First-principles data

gaseous ZrCpBr2, name: dibromo(cyclopentadienyl)zirconium
functional: r2SCAN-D4//ωB97X-D3(BJ)
remark: not checked against measurements; a ground state's spin is unsure
adiabatic electron affinity: 1.15 eV
anion vertical detachment energy: 1.31 eV

interstitial-type H defect near the boundary of non-crystalline SiO2 on non-crystalline InGaZnO4, 5.3 Å into the amorphous InGaZnO4 from interface 1, bonded to 1 O at charge +1, bonded to 1 Ga at charge -1
functional: HISS
remark: one site in one model; shallow levels aren't counted
stable charge across the gap of amorphous InGaZnO4: 1 e